Simulation summary

Crystal; Case; Theory; Remark; Result
pristine TiN(100); inhibitor layer of aniline (bound by aniline → C6H6N* + ½ H2), 1.78 nm² cell; rev-vdW-DF2//r²SCAN+rVV10; "r2SCAN+rVV10 missed its lab check on layers' densities and losses; its electronic state is in doubt"; full-layer coverage, until sites run out or further molecules gain over 0.7 eV less than the first 4.5 molecules per nm²
amorphous Al2O3 with 7.2 OH per nm²; "reaction C3H7O* + H* → iPrOH at a full inhibitor layer of isopropanol (bound by iPrOH + OH* → C3H7O* + H2O; 3.6 per nm²), 1.11 nm² cell"; transition-state theory on ωB97M-V//r²SCAN+rVV10; "r2SCAN+rVV10 missed its lab check on layers' densities and losses; one patch of a glass that a learned potential made; the slab has a lower form"; "log10 of the net rate per site in s⁻¹ at 150 °C, for this reaction in the absence of competing ones 2.2; log10 of the net rate per site in s⁻¹ at 250 °C, for this reaction in the absence of competing ones 4.8; log10 of the net rate per site in s⁻¹ at 350 °C, for this reaction in the absence of competing ones 6.2; log10 of the net rate per site in s⁻¹ at 450 °C, for this reaction in the absence of competing ones 7.2"